According to LAK on r2SCAN geometries, a Ga atom (bonded to 4 O; 2.91 Å from the defect) at an O vacancy holding two H (charge 0; as two H on metals; the missing O was bonded to 2 In and 2 Zn; nearest metals Zn at 1.9 Å, In at 2.2 Å, Zn at 2.5 Å, In at 2.5 Å and Zn at 3.0 Å) in amorphous InGaZnO_x (In/Ga/Zn molar ratio 3/1/1) (remark: such values missed their lab check; a learned potential made the glass) has a quadrupole coupling C_Q of ⁷¹Ga of -20.7 MHz.

According to HSE06 on r2SCAN geometries, a Ga atom (with a share of the trapped electrons; neighbours O at 1.87, 1.89 and 1.96 Å; nearest metal In at 2.63 Å; 1.69 Å from the defect) at an O vacancy (charge 0; the missing O was bonded to 2 In and 1 Ga; nearest metals Ga at 1.7 Å, In at 1.9 Å, In at 2.7 Å, In at 3.5 Å and In at 3.6 Å) in amorphous InGaZnO4 (remark: such values missed their lab check; a learned potential made the glass) has a quadrupole coupling C_Q of ⁷¹Ga of 19.5 MHz and a field-gradient asymmetry η of 0.29.

At the LAK on r2SCAN geometries level, a Ga atom (with a share of the trapped electrons; neighbours O at 1.86, 1.88, 1.98 and 2.05 Å; nearest metal In at 2.70 Å; 3.07 Å from the defect) at an O vacancy holding one H (charge -1; as H on metal; the missing O was bonded to 4 In; nearest metals In at 2.1 Å, In at 2.3 Å, In at 2.3 Å, In at 2.6 Å and Ga at 3.1 Å) in amorphous In-Ga-O with In:Ga = 1:1 (remark: such values missed their lab check; a learned potential made the glass; it may ionize in a larger cell; metals trap two of the electrons, and in HSE06 such forms are almost never as stable as charge +1; the sign means little, as η is near 1) shows a quadrupole coupling C_Q of ⁷¹Ga of 17.6 MHz and a field-gradient asymmetry η of 0.94.

According to LAK on r2SCAN geometries, a Ga atom (with a share of the trapped electrons; neighbours O at 1.82, 1.88 and 1.89 Å; nearest metal Ga at 2.59 Å; 1.58 Å from the defect) at an O vacancy (charge 0; the missing O was bonded to 2 Ga and 1 Zn; nearest metals Ga at 1.4 Å, Ga at 1.6 Å, Zn at 1.7 Å, Zn at 3.3 Å and Zn at 3.4 Å) in amorphous Ga-Zn-O with Ga:Zn = 1:5 (remark: such values missed their lab check; a learned potential made the glass; the sign means little, as η is near 1) has a quadrupole coupling C_Q of ⁷¹Ga of -9.8 MHz and a field-gradient asymmetry η of 0.90.

At the HSE06 on r2SCAN geometries level, a Ga atom (bonded to 5 O at 1.83 to 2.12 Å) in amorphous In-Ga-O with In:Ga = 1:2 (defect-free, melt-quenched sample 1) (remark: such values missed their lab check; a learned potential made the glass) shows a quadrupole coupling C_Q of ⁷¹Ga of -12.2 MHz.

According to LAK on r2SCAN geometries, a Ga atom (bonded to 4 O at 1.81 to 1.88 Å) (the higher in coupling of 2 such) in amorphous InGaZnO_x (In/Ga/Zn molar ratio 3/1/2) (defect-free, melt-quenched sample 4) (remark: such values missed their lab check; a learned potential made the glass) has a quadrupole coupling C_Q of ⁷¹Ga of 18.5 MHz.

According to HSE06 on r2SCAN geometries, a Ga atom (bonded to 5 O; 3.86 Å from the defect) at an O vacancy holding two H (charge +2; as one H on metal and a hydroxyl; the missing O was bonded to 2 In, 1 Ga and 1 Zn; nearest metals Zn at 2.0 Å, Ga at 2.1 Å, In at 2.5 Å, In at 2.9 Å and Ga at 3.2 Å) in amorphous InGaZnO_x (In/Ga/Zn molar ratio 1/2/1) (remark: such values missed their lab check; a learned potential made the glass) has a quadrupole coupling C_Q of ⁷¹Ga of -12.6 MHz.

According to r2SCAN with semicore states, a Ga atom (bonded to 4 O at 1.84 to 1.91 Å) in amorphous In-Ga-Zn oxide (In:Ga:Zn = 1:1:2) (defect-free, quenched sample 6) (remark: such values missed their lab check; a learned potential made the glass) has a quadrupole coupling C_Q of ⁷¹Ga of 7.1 MHz.

At the LAK on r2SCAN geometries level, a Ga atom (bonded to 4 O; to 5 O without the defect; 2.33 Å from the defect) at an O vacancy holding one H (charge +1; as H on metal; the missing O was bonded to 3 Ga and 1 Zn; nearest metals Ga at 1.8 Å, Ga at 2.2 Å, Ga at 2.3 Å, Zn at 2.3 Å and Ga at 2.9 Å) in amorphous InGaZnO_x (In/Ga/Zn molar ratio 1/3/2) (remark: such values missed their lab check; a learned potential made the glass) shows a quadrupole coupling C_Q of ⁷¹Ga of 10.9 MHz.

At the HSE06 on r2SCAN geometries level, a Ga atom (bonded to 4 O; 3.91 Å from the defect) at interstitial H (charge +1; as a hydroxyl; nearest metals Ga at 2.4 Å, Ga at 2.6 Å, Ga at 2.6 Å, Ga at 2.8 Å and Ga at 3.4 Å) in amorphous Ga-Zn-O with Ga:Zn = 5:1 (remark: such values missed their lab check; a learned potential made the glass; includes a lasting rearrangement of the glass; the sign means little, as η is near 1) shows a quadrupole coupling C_Q of ⁷¹Ga of -15.3 MHz.

According to r²SCAN, a Ga atom (bonded to 4 O; to 5 O without the defect; 2.01 Å from the defect) at an O vacancy (charge 0; the missing O was bonded to 1 In, 1 Ga and 1 Zn; nearest metals In at 1.9 Å, Zn at 2.0 Å, Ga at 2.0 Å, Zn at 3.2 Å and Zn at 3.3 Å) in amorphous InGaZnO_x (In/Ga/Zn molar ratio 1/1/4) (remark: such values missed their lab check; a learned potential made the glass; it may ionize in a larger cell) has a quadrupole coupling C_Q of ⁷¹Ga of -12.0 MHz and a field-gradient asymmetry η of 0.28.

At the LAK on r2SCAN geometries level, a Ga atom (bonded to 4 O; 3.03 Å from the defect) at interstitial H (charge -1; as a hydroxyl; nearest metals In at 2.6 Å, In at 2.8 Å, In at 2.9 Å, Ga at 3.0 Å and In at 3.1 Å) in amorphous InGaZnO_x (In/Ga/Zn molar ratio 2/2/1) (remark: such values missed their lab check; a learned potential made the glass; the structure isn't a minimum in HSE06; metals trap two of the electrons, and in HSE06 such forms are almost never as stable as charge +1; includes a lasting rearrangement of the glass) shows a quadrupole coupling C_Q of ⁷¹Ga of 12.0 MHz.

According to HSE06 on r2SCAN geometries, a Ga atom (bonded to 4 O at 1.80 to 1.92 Å) in amorphous InGaZnO_x (In/Ga/Zn molar ratio 1/3/6) (defect-free, melt-quenched sample 3) (remark: such values missed their lab check; a learned potential made the glass) has a quadrupole coupling C_Q of ⁷¹Ga of -19.7 MHz.

According to r²SCAN, a Ga atom (bonded to 4 O; 3.80 Å from the defect) at interstitial H (charge +1; as a hydroxyl; nearest metals Ga at 2.4 Å, Ga at 2.4 Å, Ga at 2.9 Å, Ga at 3.1 Å and Ga at 3.7 Å) in amorphous Ga-Zn-O with Ga:Zn = 1:1 (remark: such values missed their lab check; a learned potential made the glass) has a quadrupole coupling C_Q of ⁷¹Ga of 12.0 MHz and a field-gradient asymmetry η of 0.58.

According to r²SCAN, a Ga atom (bonded to 4 O; 3.71 Å from the defect) at interstitial H (charge -1; as a hydroxyl; nearest metals Ga at 2.4 Å, Ga at 2.4 Å, In at 2.5 Å, In at 2.6 Å and Ga at 3.0 Å) in amorphous In-Ga-O with In:Ga = 1:5 (remark: such values missed their lab check; a learned potential made the glass; metals trap two of the electrons, and in HSE06 such forms are almost never as stable as charge +1) has a quadrupole coupling C_Q of ⁷¹Ga of 14.7 MHz and a field-gradient asymmetry η of 0.76.

At the LAK on r2SCAN geometries level, a Ga atom (bonded to 4 O at 1.79 to 1.86 Å) in amorphous InGaZnO_x (In/Ga/Zn molar ratio 10/1/1) (defect-free, melt-quenched sample 1) (remark: such values missed their lab check; a learned potential made the glass) shows a quadrupole coupling C_Q of ⁷¹Ga of -18.5 MHz.

According to HSE06 on r2SCAN geometries, a Ga atom (bonded to 5 O at 1.87 to 1.98 Å) (the higher in coupling of 2 such) in amorphous Ga2O3 (defect-free, quenched sample 4) (remark: such values missed their lab check; a learned potential made the glass; the sign means little, as η is near 1) has a quadrupole coupling C_Q of ⁷¹Ga of 15.8 MHz.

According to HSE06 on r2SCAN geometries, a Ga atom (bonded to 4 O at 1.81 to 1.87 Å) in amorphous InGaZnO_x (In/Ga/Zn molar ratio 2/3/1) (defect-free, melt-quenched sample 1) (remark: such values missed their lab check; a learned potential made the glass) has a quadrupole coupling C_Q of ⁷¹Ga of 19.0 MHz.

At the LAK on r2SCAN geometries level, a Ga atom (bonded to 4 O; 2.62 Å from the defect) at an O vacancy (charge 0; the missing O was bonded to 2 In, 1 Ga and 1 Zn; nearest metals In at 1.7 Å, Zn at 1.9 Å, In at 2.5 Å, Ga at 2.6 Å and Zn at 3.5 Å) in amorphous In-Ga-Zn oxide (In:Ga:Zn = 4:2:3) (remark: such values missed their lab check; a learned potential made the glass; it may ionize in a larger cell; the sign means little, as η is near 1) shows a quadrupole coupling C_Q of ⁷¹Ga of 26.9 MHz.

At the r²SCAN level, a Ga atom (bonded to 4 O; 3.19 Å from the defect) at interstitial H (charge -1; as H on metal; nearest metals In at 1.9 Å, Zn at 2.0 Å, In at 2.0 Å, Ga at 3.2 Å and In at 3.5 Å) in amorphous InGaZnO_x (In/Ga/Zn molar ratio 4/1/1) (remark: such values missed their lab check; a learned potential made the glass; usually not the lowest form at this charge) shows a quadrupole coupling C_Q of ⁷¹Ga of 19.6 MHz and a field-gradient asymmetry η of 0.60.

According to HSE06 on r2SCAN geometries, a Ga atom (bonded to 4 O; 3.28 Å from the defect) at interstitial H (charge -1; as H on metal; nearest metals Ga at 1.6 Å, In at 2.1 Å, Ga at 2.9 Å, Ga at 3.3 Å and Ga at 3.7 Å) in amorphous In-Ga-Zn oxide (In:Ga:Zn = 2:1:1) (remark: such values missed their lab check; a learned potential made the glass; usually not the lowest form at this charge; includes a lasting rearrangement of the glass) has a quadrupole coupling C_Q of ⁷¹Ga of 4.9 MHz.

At the LAK on r2SCAN geometries level, a Ga atom (bonded to 4 O; 3.86 Å from the defect) at an O vacancy holding one H (charge +1; as H on metal; the missing O was bonded to 2 In and 2 Ga; nearest metals In at 2.0 Å, Ga at 2.3 Å, In at 2.3 Å, Ga at 2.4 Å and In at 2.9 Å) in amorphous InGaZnO_x (In/Ga/Zn molar ratio 3/2/1) (remark: such values missed their lab check; a learned potential made the glass; the sign means little, as η is near 1) shows a quadrupole coupling C_Q of ⁷¹Ga of -14.9 MHz.

According to HSE06 on r2SCAN geometries, a Ga atom (with a share of the trapped electrons; neighbours O at 1.81, 1.93 and 1.93 Å; nearest metal Ga at 2.52 Å; 1.5 Å from the defect) at an O vacancy (charge 0; the missing O was bonded to 2 Ga and 1 Zn; nearest metals Ga at 1.5 Å, Ga at 1.6 Å, Zn at 2.0 Å, Zn at 2.7 Å and Zn at 3.6 Å) in amorphous Ga-Zn-O with Ga:Zn = 1:2 (remark: such values missed their lab check; a learned potential made the glass) has a quadrupole coupling C_Q of ⁷¹Ga of 25.0 MHz and a field-gradient asymmetry η of 0.82.

According to r2SCAN with semicore states, a Ga atom (bonded to 5 O at 1.85 to 2.09 Å) in amorphous In-Ga-O with In:Ga = 3:1 (defect-free, melt-quenched sample 3) (remark: such values missed their lab check; a learned potential made the glass) has a quadrupole coupling C_Q of ⁷¹Ga of -29.9 MHz.